Relaxed structures from a DFT study of an O vacancy near the interface of amorphous La2O3 on amorphous HfO2

They can include metastable forms and reference structures, such as a clean host or a free molecule. Learned potentials proposed many of the starting structures, and made any amorphous part.

A periodic cell (Hf40La36O133, charge +1, net moment 1 μB), relaxed in HSE06:
209
Lattice="11 0 0 0 11 0 0 0 24.8596" pbc="T T T"
La 1.996 9.169 0.113
La 1.269 4.674 0.348
O 4.454 6.169 0.284
O 8.314 2.199 0.42
Hf 9.697 7.113 0.376
O 0.608 7.382 0.89
La 7.615 10.536 0.946
O 0.768 10.846 0.899
La 4.395 1.948 1.117
O 0.359 3.025 1.513
La 7.601 4.388 1.529
O 8.883 8.511 1.475
O 5.929 8.609 1.567
O 9.524 5.629 1.745
O 2.914 8.556 2.061
O 6.037 0.613 2.285
O 3.74 3.795 2.365
La 4.041 5.991 2.85
La 0.785 0.783 3.003
O 3.275 0.834 3.143
O 6.376 5.736 3.062
La 4.58 9.781 3.225
La 0.803 7.964 3.328
O 9.513 0.185 3.443
La 7.718 7.705 3.448
O 8.162 3.508 3.584
La 10.642 4.278 3.701
O 1.591 5.879 3.743
La 7.586 1.274 4.019
O 1.001 2.582 4.544
La 3.476 2.768 4.537
O 9.755 7.852 4.496
O 6.592 9.376 4.508
O 1.11 10.002 4.486
O 4.27 4.942 5.028
O 3.875 8.216 5.003
O 5.776 2.271 5.269
La 6.572 4.534 5.31
La 9.88 10.078 5.681
O 7.326 6.672 5.827
O 10.094 4.384 5.877
O 8.432 0.866 6.192
La 2.674 10.496 6.225
La 2.611 6.412 6.321
La 5.673 8.26 6.529
O 0.675 7.594 6.591
La 9.599 6.555 6.655
O 2.838 1.951 6.756
La 0.503 2.655 6.915
O 5.094 10.49 7.118
O 0.581 10.896 7.161
La 6.559 1.252 7.414
O 1.705 4.549 7.654
O 9.163 8.805 7.666
O 3.057 8.795 7.824
O 6.445 3.599 7.86
O 4.317 5.884 7.874
La 3.92 3.528 8.242
La 0.66 8.909 8.518
O 9.554 5.844 8.957
O 5.895 8.142 9.105
O 0.318 2.469 9.346
La 4.368 10.044 9.373
O 7.359 0.185 9.549
O 4.513 1.425 9.523
La 7.619 4.754 9.546
La 8.038 8.951 9.663
La 0.652 5.017 9.848
La 4.016 6.702 9.943
O 1.734 7.131 9.967
O 2.096 10.389 10.005
La 9.648 0.957 10.217
O 2.846 3.997 10.316
O 10.237 9.617 10.387
O 8.489 2.987 10.548
La 2.073 1.516 10.626
O 5.784 4.131 11.118
La 6.195 1.805 11.274
O 3.926 8.623 11.545
La 1.332 8.857 11.728
O 8.024 5.595 11.953
O 0.021 1.454 12.167
O 7.531 9.284 12.242
O 8.354 0.995 12.293
O 3.745 1.653 12.332
O 4.395 5.929 12.306
O 10.805 7.131 12.338
O 0.941 4.684 12.354
La 3.145 3.93 12.691
La 9.436 3.28 12.836
Hf 6.3 5.081 12.835
La 8.695 7.514 13.105
O 1.909 10.665 13.226
O 7.091 3.205 13.347
Hf 4.243 7.725 13.297
O 2.253 7.479 13.527
O 5.9 0.68 13.558
Hf 7.789 10.695 13.574
O 6.24 7.112 13.652
Hf 0.773 6.161 13.759
Hf 3.714 0.396 13.96
Hf 0.277 0.616 14.025
O 9.74 9.978 14.1
O 4.356 9.47 14.41
O 1.516 2.156 14.526
O 5.195 4.356 14.483
O 9.794 1.861 14.683
O 10.576 4.615 14.67
O 2.366 4.979 14.818
Hf 6.235 2.326 14.969
O 7.929 5.842 14.96
O 10.357 7.314 15.015
O 4.189 1.956 15.082
O 4.435 7.06 15.442
O 7.638 8.925 15.406
O 7.54 0.693 15.563
Hf 6.51 7.098 15.722
Hf 1.083 3.583 15.796
O 2.728 10.864 15.941
O 7.952 3.169 16.119
Hf 4.056 4.856 16.086
Hf 9.744 9.022 16.053
O 10.979 10.954 16.127
Hf 9.533 5.614 16.176
Hf 3.921 9.109 16.401
O 5.141 0.046 16.53
Hf 9.279 1.488 16.627
O 2.828 3.411 16.815
O 5.396 3.022 16.885
O 0.492 5.665 16.859
Hf 6.818 10.223 17.018
O 8.846 7.303 17.119
Hf 3.743 1.528 17.171
O 10.708 2.933 17.158
O 5.932 5.568 17.181
O 2.21 8.369 17.198
O 5.737 8.435 17.193
O 8.792 10.48 17.42
O 3.377 6.023 17.62
Hf 1.435 10.364 17.56
Hf 7.058 3.783 17.774
O 10.835 9.034 17.784
O 1.819 1.382 18.031
O 8.75 4.943 17.996
Hf 1.478 6.577 18.295
O 3.468 10.295 18.272
O 9.855 1.177 18.992
O 1.441 4.503 19.025
Hf 4.84 6.251 18.974
O 6.286 10.294 18.993
O 4.587 1.657 19.149
Hf 0.575 2.671 19.144
Hf 8.932 6.564 19.194
O 8.495 8.538 19.286
Hf 9.807 10.087 19.313
O 6.873 6.511 19.61
O 10.907 6.942 19.636
O 0.828 10.517 19.596
O 7.099 3.083 19.652
O 4.553 4.518 19.806
Hf 4.48 10.762 19.931
O 2.795 6.6 20.062
O 4.804 7.939 20.093
Hf 6.696 8.612 20.188
O 10.005 3.296 20.397
Hf 8.525 1.853 20.566
O 1.747 2.613 20.832
Hf 5.296 2.791 20.776
Hf 2.472 4.66 20.826
O 8.559 10.795 20.883
O 3.135 9.635 21.092
O 10.369 9.095 21.237
O 9.108 5.876 21.299
O 5.75 9.954 21.414
O 0.701 5.22 21.526
Hf 1.222 9.968 21.458
O 4.172 1.045 21.649
O 6.747 1.718 21.731
O 7.602 7.948 21.826
Hf 10.861 7.032 21.943
Hf 3.638 7.662 21.853
O 3.783 3.488 22.008
Hf 10.182 4.069 22.339
O 6.176 4.259 22.256
O 1.575 8.129 22.418
O 9.145 2.201 22.497
Hf 7.401 5.952 22.522
O 3.045 5.841 22.562
Hf 8.622 9.547 22.597
O 1.124 0.433 22.703
O 5.42 6.699 22.698
Hf 2.517 2.014 22.814
Hf 5.05 10.733 23.143
O 0.693 3.116 23.399
O 8.437 4.409 23.441
O 9.768 8.079 23.399
Hf 7.281 2.593 23.581
Hf 4.553 4.783 23.593
O 4.139 8.841 23.638
O 10.667 5.744 23.684
O 6.738 9.45 23.842
O 9.113 10.735 24.021
O 3.414 0.602 24.122
O 6.094 0.991 24.255
O 3.123 3.403 24.356
O 7.452 6.639 24.466
La 10.516 1.434 24.622
Hf 5.713 7.752 24.655
O 5.895 3.657 24.771

A periodic cell (Hf40La36O133), relaxed in HSE06:
209
Lattice="11 0 0 0 11 0 0 0 24.8596" pbc="T T T"
La 1.989 9.164 0.102
La 1.226 4.667 0.323
O 4.438 6.159 0.287
O 8.292 2.175 0.407
Hf 9.687 7.111 0.36
O 0.594 7.386 0.879
La 7.591 10.527 0.923
O 0.759 10.841 0.888
La 4.388 1.932 1.111
O 0.335 3.012 1.507
La 7.602 4.371 1.495
O 8.86 8.506 1.456
O 5.913 8.598 1.555
O 9.523 5.619 1.723
O 2.905 8.553 2.058
O 6.033 0.599 2.29
O 3.764 3.778 2.374
La 4.037 5.969 2.836
La 0.793 0.784 2.988
O 3.279 0.825 3.138
O 6.381 5.722 3.052
La 4.576 9.772 3.224
La 0.812 7.959 3.33
O 9.526 0.192 3.436
La 7.712 7.701 3.429
O 8.169 3.506 3.563
La 10.644 4.266 3.692
O 1.593 5.865 3.722
La 7.598 1.271 4.002
O 1.02 2.582 4.532
La 3.498 2.752 4.542
O 9.749 7.86 4.467
O 6.588 9.364 4.501
O 1.114 10.004 4.468
O 4.28 4.949 5.02
O 3.861 8.24 5.023
O 5.799 2.286 5.26
La 6.584 4.538 5.277
La 9.887 10.076 5.679
O 7.332 6.665 5.813
O 10.101 4.383 5.866
O 8.432 0.862 6.171
La 2.666 10.44 6.223
La 2.618 6.396 6.332
O 0.689 7.627 6.533
La 5.687 8.254 6.539
La 9.615 6.564 6.621
O 2.868 1.94 6.737
La 0.554 2.638 6.905
O 5.072 10.474 7.118
O 0.589 10.862 7.154
La 6.56 1.247 7.4
O 1.716 4.539 7.648
O 9.14 8.821 7.657
O 3.049 8.73 7.845
O 4.321 5.86 7.886
O 6.468 3.545 7.957
La 3.915 3.518 8.284
La 0.642 8.862 8.532
O 9.618 5.95 8.904
O 5.909 8.181 9.084
O 0.493 2.386 9.31
La 4.344 9.999 9.365
O 7.429 0.289 9.51
O 4.456 1.386 9.572
La 7.722 4.813 9.575
La 8.046 9.009 9.672
La 0.567 4.934 9.896
La 3.952 6.674 9.953
O 1.682 7.109 10.004
O 2.083 10.343 10.015
La 9.706 1.031 10.198
O 2.877 4.073 10.359
O 10.236 9.656 10.367
O 9.122 3.382 10.564
La 2.121 1.45 10.705
O 5.881 4.103 11.117
La 6.111 1.802 11.303
O 3.911 8.612 11.541
O 7.833 5.958 11.743
La 1.299 8.865 11.754
O 8.338 1.2 12.13
O 0.078 1.367 12.199
O 4.415 5.928 12.303
O 7.635 9.546 12.315
O 3.824 1.696 12.374
O 0.906 4.676 12.395
O 10.767 7.142 12.366
La 3.131 3.973 12.73
Hf 6.349 5.162 12.805
La 9.598 3.249 12.888
La 8.654 7.686 13.111
O 2.018 10.728 13.211
O 7.185 3.334 13.345
Hf 4.226 7.731 13.302
O 2.224 7.485 13.533
O 6.004 0.788 13.577
Hf 8.032 10.984 13.612
O 6.214 7.199 13.67
Hf 0.721 6.186 13.798
Hf 3.84 0.395 13.99
Hf 0.383 0.579 14.121
O 9.843 9.89 14.086
O 4.395 9.464 14.404
O 9.575 1.522 14.541
O 5.192 4.384 14.458
O 1.329 2.267 14.62
O 10.586 4.584 14.72
Hf 6.273 2.463 14.945
O 2.366 5.042 14.856
O 7.905 5.876 14.853
O 10.325 7.27 15.037
O 4.199 1.992 15.085
O 4.413 7.083 15.449
O 7.676 8.959 15.459
O 7.471 0.767 15.641
Hf 6.525 7.133 15.736
Hf 1.122 3.704 15.949
O 2.716 10.882 15.909
O 8.082 3.302 16.031
Hf 4.099 4.932 16.084
Hf 9.742 8.972 16.06
O 0.006 10.903 16.145
Hf 9.398 5.473 16.157
Hf 3.929 9.11 16.397
O 5.101 0.016 16.498
Hf 9.224 1.5 16.686
O 2.919 3.445 16.84
O 5.49 3.003 16.882
O 0.404 5.651 16.901
Hf 6.818 10.268 17.025
O 5.896 5.63 17.14
O 8.755 7.206 17.095
Hf 3.767 1.536 17.16
O 10.696 2.896 17.156
O 2.201 8.372 17.183
O 5.737 8.467 17.185
O 8.806 10.484 17.43
O 3.341 6.033 17.644
Hf 1.437 10.345 17.559
O 10.828 8.966 17.792
Hf 7.175 3.551 17.853
O 1.839 1.385 18.022
O 8.735 4.874 18.044
Hf 1.44 6.591 18.301
O 3.466 10.29 18.261
Hf 4.868 6.199 18.946
O 9.948 1.111 19.044
O 1.421 4.475 19.011
O 6.253 10.286 18.998
O 4.606 1.658 19.145
Hf 0.566 2.624 19.16
Hf 8.899 6.528 19.17
O 8.468 8.513 19.253
Hf 9.813 10.039 19.314
O 6.867 6.491 19.633
O 0.856 10.445 19.584
O 10.869 6.923 19.657
O 7.076 3.179 19.804
O 4.49 4.511 19.835
Hf 4.461 10.755 19.925
O 2.71 6.607 20.09
O 4.787 7.885 20.065
Hf 6.675 8.593 20.169
O 9.982 3.265 20.385
Hf 8.494 1.824 20.493
O 1.731 2.587 20.838
Hf 5.264 2.779 20.802
Hf 2.448 4.649 20.818
O 8.514 10.752 20.851
O 3.122 9.604 21.081
O 10.354 9.084 21.233
O 9.084 5.842 21.306
O 5.704 9.908 21.405
O 0.67 5.185 21.527
Hf 1.215 9.939 21.461
O 4.125 1.024 21.644
O 6.696 1.646 21.736
Hf 3.614 7.634 21.826
O 7.582 7.931 21.814
Hf 10.841 7.004 21.928
O 3.748 3.472 22.027
Hf 10.136 4.041 22.319
O 6.143 4.226 22.281
O 1.552 8.111 22.425
O 9.099 2.182 22.469
Hf 7.375 5.931 22.512
O 3.019 5.823 22.571
Hf 8.602 9.532 22.572
O 1.105 0.411 22.702
O 5.397 6.676 22.691
Hf 2.486 1.998 22.82
Hf 5.033 10.721 23.129
O 0.658 3.095 23.391
O 8.404 4.386 23.447
O 9.746 8.059 23.38
Hf 7.256 2.565 23.553
Hf 4.525 4.765 23.603
O 4.123 8.831 23.633
O 10.639 5.724 23.682
O 6.719 9.438 23.826
O 9.097 10.713 24.004
O 3.397 0.586 24.121
O 6.069 0.97 24.265
O 3.089 3.389 24.372
O 7.431 6.626 24.453
La 10.488 1.416 24.61
Hf 5.693 7.742 24.639
O 5.87 3.633 24.777

A periodic cell (Hf40La36O133, charge -1, net moment 1 μB), relaxed in HSE06:
209
Lattice="11 0 0 0 11 0 0 0 24.8596" pbc="T T T"
La 1.989 9.165 0.098
La 1.229 4.668 0.319
O 4.436 6.161 0.289
O 8.283 2.17 0.424
Hf 9.683 7.119 0.355
O 0.592 7.391 0.883
La 7.584 10.53 0.906
O 0.754 10.835 0.9
La 4.384 1.935 1.102
O 0.329 3.018 1.517
La 7.602 4.375 1.494
O 8.865 8.518 1.461
O 5.914 8.594 1.565
O 9.509 5.639 1.742
O 2.903 8.553 2.061
O 6.025 0.596 2.292
O 3.75 3.78 2.376
La 4.032 5.972 2.832
La 0.789 0.786 2.993
O 6.374 5.722 3.052
O 3.272 0.822 3.151
La 4.575 9.772 3.224
La 0.799 7.961 3.32
La 7.71 7.701 3.422
O 9.529 0.2 3.459
O 8.162 3.505 3.566
La 10.64 4.268 3.692
O 1.584 5.87 3.719
La 7.589 1.269 4.001
O 1.016 2.585 4.538
La 3.49 2.756 4.543
O 9.742 7.862 4.472
O 6.591 9.366 4.503
O 1.105 9.999 4.471
O 4.274 4.952 5.02
O 3.864 8.241 5.026
O 5.792 2.286 5.257
La 6.576 4.538 5.28
La 9.874 10.075 5.684
O 7.324 6.664 5.813
O 10.093 4.381 5.867
O 8.412 0.858 6.174
La 2.658 10.448 6.223
La 2.615 6.403 6.342
O 0.677 7.617 6.546
La 5.687 8.26 6.542
La 9.606 6.56 6.631
O 2.864 1.937 6.739
La 0.552 2.645 6.916
O 5.064 10.479 7.118
O 0.574 10.866 7.157
La 6.546 1.251 7.407
O 1.721 4.536 7.64
O 9.123 8.814 7.662
O 3.028 8.75 7.837
O 6.456 3.552 7.947
O 4.316 5.869 7.89
La 3.907 3.52 8.294
La 0.627 8.866 8.537
O 9.623 5.921 8.904
O 5.892 8.194 9.076
O 0.5 2.395 9.324
La 4.323 10.002 9.37
O 7.429 0.299 9.511
O 4.453 1.384 9.577
La 7.719 4.799 9.589
La 8.022 9.017 9.688
La 0.571 4.94 9.924
La 3.96 6.666 9.973
O 1.686 7.111 9.998
O 2.063 10.343 10.021
La 9.702 1.03 10.208
O 2.895 4.121 10.356
O 10.216 9.635 10.371
O 9.1 3.361 10.589
La 2.11 1.441 10.742
O 5.888 4.093 11.14
La 6.119 1.798 11.326
O 3.903 8.604 11.547
O 7.797 6.003 11.696
La 1.3 8.842 11.76
O 8.341 1.178 12.158
O 0.066 1.352 12.179
O 4.442 5.937 12.31
O 10.774 7.095 12.336
O 7.573 9.543 12.296
O 3.824 1.719 12.375
O 0.916 4.638 12.395
La 3.163 3.986 12.734
Hf 6.372 5.176 12.828
La 9.607 3.201 12.925
La 8.66 7.696 13.08
O 2.034 10.735 13.168
Hf 4.235 7.734 13.323
O 7.193 3.328 13.352
O 2.227 7.457 13.525
O 5.986 0.786 13.584
Hf 8.016 10.947 13.627
O 6.226 7.215 13.679
Hf 0.717 6.159 13.796
Hf 3.833 0.401 13.998
O 9.81 9.862 13.96
Hf 0.376 0.525 14.109
O 4.394 9.472 14.408
O 5.191 4.394 14.455
O 9.606 1.485 14.602
O 1.317 2.222 14.639
O 10.593 4.556 14.718
O 7.906 5.853 14.795
O 2.36 5.028 14.856
Hf 6.262 2.463 14.951
O 10.318 7.243 14.997
O 4.204 2.007 15.08
O 7.693 8.987 15.424
O 4.432 7.085 15.456
O 7.461 0.812 15.653
Hf 6.568 7.14 15.744
Hf 1.134 3.677 15.949
O 0.15 10.561 15.944
O 2.771 10.923 15.905
O 8.099 3.38 16.038
Hf 9.793 8.935 16.021
Hf 4.104 4.944 16.092
Hf 9.361 5.394 16.151
Hf 3.942 9.146 16.416
O 5.141 0.029 16.515
Hf 9.182 1.555 16.768
O 2.929 3.447 16.839
O 5.491 3.013 16.879
O 0.37 5.66 16.899
O 8.655 7.145 17.037
Hf 6.853 10.274 17.027
O 5.899 5.631 17.148
Hf 3.753 1.523 17.156
O 10.679 2.931 17.156
O 2.245 8.344 17.192
O 5.763 8.481 17.184
O 8.88 10.505 17.347
O 3.322 6.022 17.65
Hf 1.408 10.311 17.565
O 10.853 8.772 17.779
Hf 7.149 3.582 17.872
O 1.805 1.401 17.979
O 8.739 4.864 18.082
Hf 1.4 6.651 18.266
O 3.481 10.312 18.267
Hf 4.85 6.226 18.943
O 9.874 1.198 19.017
O 1.409 4.471 19.012
O 6.268 10.319 18.994
Hf 8.894 6.564 19.14
O 4.593 1.668 19.155
Hf 0.564 2.628 19.158
O 8.47 8.55 19.192
Hf 9.902 10.064 19.222
O 6.87 6.515 19.628
O 0.948 10.411 19.611
O 10.859 6.891 19.684
O 7.078 3.155 19.807
O 4.508 4.53 19.837
Hf 4.461 10.762 19.931
O 2.716 6.624 20.082
O 4.794 7.921 20.058
Hf 6.697 8.618 20.146
O 9.999 3.264 20.428
Hf 8.508 1.822 20.532
O 1.738 2.583 20.834
Hf 5.26 2.782 20.803
Hf 2.441 4.661 20.797
O 8.57 10.774 20.85
O 3.142 9.627 21.142
O 10.362 9.062 21.224
O 9.08 5.841 21.319
O 5.734 9.932 21.402
Hf 1.201 9.939 21.483
O 0.683 5.184 21.554
O 4.129 1.039 21.652
O 6.689 1.658 21.759
Hf 3.614 7.646 21.818
O 7.594 7.947 21.8
Hf 10.839 7.007 21.915
O 3.742 3.486 22.019
Hf 10.132 4.053 22.338
O 6.143 4.237 22.286
O 1.56 8.099 22.43
O 9.095 2.191 22.505
Hf 7.378 5.944 22.512
Hf 8.629 9.541 22.538
O 3.031 5.832 22.567
O 1.091 0.43 22.718
O 5.404 6.692 22.694
Hf 2.482 2.002 22.81
Hf 5.031 10.718 23.124
O 0.655 3.099 23.404
O 9.754 8.065 23.381
O 8.392 4.395 23.468
Hf 7.247 2.571 23.565
Hf 4.521 4.776 23.592
O 4.124 8.833 23.648
O 10.633 5.724 23.703
O 6.71 9.44 23.83
O 9.095 10.714 23.994
O 3.392 0.588 24.124
O 6.059 0.971 24.274
O 3.091 3.393 24.368
O 7.439 6.641 24.457
La 10.485 1.412 24.608
Hf 5.693 7.749 24.639
O 5.863 3.637 24.787

A periodic cell (Hf40La36O133, charge -2), relaxed in HSE06:
209
Lattice="11 0 0 0 11 0 0 0 24.8596" pbc="T T T"
La 1.261 4.913 0.2
Hf 9.633 7.129 0.251
O 8.309 2.272 0.45
O 4.784 6.131 0.433
O 0.548 7.496 0.719
La 7.661 10.606 0.9
O 0.742 10.859 0.939
La 4.513 1.982 1.125
O 8.899 8.542 1.395
O 0.411 3.012 1.508
La 7.409 4.522 1.469
O 6.003 8.683 1.521
O 9.478 5.619 1.592
O 2.937 8.647 1.954
O 6.134 0.612 2.372
O 4.587 3.762 2.581
La 4.082 6.034 2.779
O 1.631 5.721 2.869
La 0.913 0.823 2.985
O 6.469 5.967 3.086
La 0.891 7.963 3.097
La 4.64 9.803 3.15
O 3.378 0.891 3.182
La 7.856 7.833 3.402
O 9.6 0.301 3.459
O 8.105 3.59 3.489
La 10.693 4.244 3.454
La 7.667 1.331 4.059
O 9.92 7.838 4.396
O 1.201 9.965 4.391
O 1.187 2.672 4.469
O 6.778 9.501 4.533
La 3.636 2.801 4.588
La 6.608 4.683 5.048
O 4.219 5.122 5.036
O 4.027 8.31 4.951
O 5.93 2.457 5.501
La 10.01 10.073 5.633
O 10.212 4.363 5.722
O 7.457 6.682 5.786
O 8.597 0.896 6.204
La 2.787 10.406 6.167
La 5.879 8.362 6.46
La 2.858 6.408 6.625
La 9.747 6.489 6.583
O 0.85 7.451 6.562
O 2.941 1.883 6.692
La 0.608 2.674 6.805
O 5.127 10.476 7.132
O 0.73 10.758 7.093
La 6.696 1.165 7.47
O 9.35 8.786 7.599
O 1.795 4.471 7.654
O 3.16 8.613 7.775
O 4.466 5.542 8.178
La 3.906 3.295 8.392
La 0.744 8.821 8.501
O 6.505 3.056 8.796
O 9.593 5.869 8.857
O 6.146 8.192 8.921
O 0.548 2.305 9.239
O 7.635 0.177 9.43
La 4.423 9.759 9.401
La 8.204 8.966 9.628
O 4.394 1.167 9.677
La 7.681 4.863 9.72
La 0.486 4.78 9.954
O 1.66 6.964 10.021
O 2.18 10.157 10.019
La 9.741 1.103 10.199
La 3.849 6.244 10.261
O 10.363 9.737 10.36
O 2.826 3.956 10.481
O 9.321 3.542 10.64
La 2.172 1.292 10.736
La 6.065 1.931 11.21
O 5.768 4.217 11.256
O 3.93 8.352 11.516
O 7.741 5.909 11.839
La 1.245 8.789 11.765
O 8.339 1.288 12.066
O 0.199 1.556 12.242
O 7.611 9.568 12.191
O 3.842 1.732 12.387
O 10.68 7.117 12.403
O 0.834 4.672 12.525
O 4.227 5.759 12.634
La 9.587 3.311 12.974
Hf 6.264 5.144 13.011
La 2.941 3.789 13.091
La 8.539 7.678 13.091
O 2.08 10.812 13.082
O 7.119 3.316 13.403
Hf 4.132 7.674 13.372
Hf 8.035 10.997 13.496
O 6.026 0.768 13.564
O 2.108 7.506 13.598
O 6.126 7.189 13.744
Hf 0.617 6.172 13.901
Hf 3.935 0.419 13.985
O 9.709 9.793 13.981
Hf 0.596 0.779 14.127
O 4.35 9.462 14.321
O 9.659 1.461 14.453
O 1.376 2.433 14.819
O 5.209 4.449 14.778
O 7.788 5.752 14.795
O 10.575 4.537 14.892
O 4.238 2.076 15.038
Hf 6.289 2.42 15.02
O 10.152 7.195 15.04
O 2.209 5.16 15.085
O 7.606 8.921 15.397
O 4.302 7.178 15.511
O 7.542 0.729 15.599
O 2.684 0.027 15.763
Hf 6.535 7.113 15.84
Hf 9.65 8.969 15.887
O 10.965 10.804 15.921
O 8.142 3.286 16.053
Hf 3.974 5.222 16.198
Hf 9.192 5.286 16.159
O 5.1 0.029 16.303
Hf 3.905 9.193 16.319
Hf 1.139 3.821 16.449
Hf 9.393 1.259 16.556
O 2.076 8.525 16.819
O 3.128 3.505 16.884
O 5.745 2.6 17.047
O 0.226 5.744 17.018
O 8.383 7.012 17.036
Hf 6.79 10.276 16.998
O 5.702 8.545 17.123
Hf 3.823 1.545 17.154
O 10.601 2.748 17.188
O 5.672 5.761 17.294
O 8.806 10.339 17.344
Hf 1.35 10.458 17.434
O 10.76 8.73 17.591
O 1.86 1.382 17.948
O 3.062 6.253 17.874
Hf 7.376 3.221 17.975
Hf 1.129 7.128 18.028
O 8.67 4.779 18.137
O 3.46 10.311 18.126
O 1.308 3.977 18.706
O 6.175 10.354 18.925
Hf 4.734 6.22 19.141
O 4.478 1.599 19.2
Hf 0.31 2.149 19.183
Hf 8.778 6.498 19.174
O 8.406 8.47 19.153
Hf 9.869 9.985 19.215
O 1.022 9.828 19.36
O 10.828 6.956 19.602
O 4.428 4.319 19.655
O 6.785 6.45 19.84
O 7.066 2.855 19.887
Hf 4.342 10.7 19.917
O 4.731 8.08 20.003
Hf 6.666 8.716 20.17
O 9.858 3.143 20.341
Hf 2.293 4.36 20.384
O 10.549 0.603 20.473
O 3.016 6.343 20.509
O 8.255 10.526 20.744
Hf 8.489 1.579 20.77
O 1.691 2.397 20.811
Hf 5.202 2.776 20.843
O 9.089 5.869 21.219
O 10.285 9.056 21.186
O 3.018 9.731 21.177
O 0.723 5.143 21.358
O 5.644 10.005 21.387
Hf 1.031 10.129 21.361
O 4.128 1.143 21.708
Hf 10.872 7.019 21.836
O 7.516 7.965 21.817
O 6.681 1.569 21.934
O 3.568 3.665 21.979
Hf 3.494 7.675 21.967
Hf 10.147 4.034 22.212
O 6.034 4.255 22.175
Hf 7.305 5.944 22.342
O 1.459 8.242 22.361
O 9.143 2.169 22.586
Hf 8.605 9.511 22.564
O 5.31 6.691 22.659
Hf 2.47 2.051 22.846
O 1.185 0.399 22.884
Hf 5.089 10.832 23.14
O 0.661 3.15 23.345
O 8.361 4.416 23.257
O 2.881 6.182 23.333
O 9.752 8.045 23.297
O 10.635 5.731 23.545
Hf 7.274 2.615 23.617
Hf 4.441 4.865 23.59
O 4.196 8.937 23.685
O 6.785 9.514 23.803
O 9.157 10.749 23.957
O 3.465 0.664 24.166
O 7.474 6.673 24.322
O 6.112 0.993 24.409
O 3.113 3.459 24.453
La 10.53 1.499 24.64
Hf 5.757 7.803 24.609
O 5.867 3.674 24.686
La 1.973 9.313 24.797
